First-principles data

Formula; Case; Theory; Remark; Energy released on adsorbing a free atom from vacuum (positive if exothermic) [eV]
one Ta adatom on adsorbate-free wurtzite ZnO(10-10); including reactions with the surface; r²SCAN+rVV10; "this method missed its lab check; may include a change of the surface itself; it reacts with the surface, and a lower structure may well be missing"; 8.66
single Mg adatom on Mo(110)-(2×1)-O with 0.5 ML of O in threefold hollow sites; including reactions with the surface; r²SCAN+rVV10; "this method missed its lab check; it reacts with the surface, and a lower structure may well be missing"; 2.20